Calculated properties

Calculations on a Ga atom (bonded to 4 O; 3.75 Å from the defect) at interstitial H (charge -1; as H on metal; nearest metals Zn at 1.6 Å, Ga at 1.9 Å, Zn at 2.7 Å, Zn at 3.0 Å and Zn at 3.6 Å) in amorphous InGaZnO4 (a-InGaZnO4) with r2SCAN meta-GGA (remark: such values missed their lab check; a learned potential made the glass; usually not the lowest form at this charge; the sign means little, as η is near 1) yield a ⁷¹Ga quadrupole coupling C_Q (eQV_zz/h) of -17.2 MHz and an EFG asymmetry parameter η of 0.93.